Simulation summary

formula	symmetry	case	method	remark	result
SnPbO2S	No. 123	-	DFT-PBEsol	doubtful	N(E) within ~0.2 eV of EF 0.091 states/eV per atom
Co3HfP2	No. 191	-	DFT-PBEsol	-	N(E) within ~0.2 eV of EF 0.884 states/eV per atom; spin polarization near the Fermi level 17.69 %; highest spin moment of any atom 0.154 μB
Bi2Al2Li3	No. 12	-	DFT-PBEsol	-	N(E) within ~0.2 eV of EF 0.221 states/eV per atom
HgI	Fm-3m	-	rSCAN	-	N(E) within ~0.2 eV of EF 0.574 states/eV per atom; avg. Fermi velocity vF 6.917 10⁵ m/s
MoGe	No. 198	-	DFT-r2SCAN	-	N(E) within ~0.2 eV of EF 0.700 states/eV per atom
antiperovskite RhFe3N	No. 221	-	DFT (LDA)	-	N(E) within ~0.2 eV of EF 1.154 states/eV per atom; spin polarization near the Fermi level -18.61 %; highest spin moment of any atom 2.368 μB
Sn2InCuAg4	No. 6	-	DFT-PBEsol	-	N(E) within ~0.2 eV of EF 0.304 states/eV per atom
ReTaS2Te2	No. 156	(0001) in-plane biaxial strain of +1.5%, no out-of-plane cell relaxation	DFT (LDA)	-	N(E) within ~0.2 eV of EF 0.841 states/eV per atom
NbTaC2	P-6m2	-	PBEsol+SOC	-	N(E) within ~0.2 eV of EF 0.455 states/eV per atom; avg. Fermi velocity vF 5.893 10⁵ m/s
gray tin (Sn)	-	under biaxial strain of -0.5% in the (001) plane	DFT-PBEsol	-	N(E) within ~0.2 eV of EF 0.062 states/eV per atom; energy relative to the unstrained structure 0.445 meV atom⁻¹; average in-plane stress (tensile positive) -0.309 GPa
CuAl	No. 123	[110] axis strained uniaxially by -2.25%	DFT-PBEsol	-	N(E) within ~0.2 eV of EF 0.345 states/eV per atom; avg. Fermi velocity vF 9.211 10⁵ m/s; uniaxial stress (tension positive) -2.556 GPa
PbAgAs	No. 131	-	r2SCAN+SOC	-	N(E) within ~0.2 eV of EF 0.227 states/eV per atom
hexagonal VB2	-	-	DFT-PBE	-	N(E) within ~0.2 eV of EF 0.418 states/eV per atom; avg. Fermi velocity vF 4.781 10⁵ m/s; isotropically averaged Drude plasma energy 5.971 eV; intraband plasma frequency ωp (E ∥ ab) 5.674 eV; Drude ħω_p (c-axis component) 6.523 eV; orientationally averaged ρλ figure of merit 7.209 10⁻¹⁶ Ω m²
rock-salt LaP	-	-	PBE+D3(BJ)	doubtful	N(E) within ~0.2 eV of EF 0.112 states/eV per atom
beta′-ZnAu	-	-	revPBE	-	N(E) within ~0.2 eV of EF 0.225 states/eV per atom; avg. Fermi velocity vF 15.63 10⁵ m/s; isotropically averaged Drude plasma energy 9.659 eV; orientationally averaged ρλ figure of merit 8.201 10⁻¹⁶ Ω m²
PbLi2NAs	No. 123	under biaxial strain of +1% in the (001) plane	rSCAN	-	N(E) within ~0.2 eV of EF 0.531 states/eV per atom; energy relative to the unstrained structure 1.398 meV atom⁻¹; average in-plane stress (tensile positive) 1.490 GPa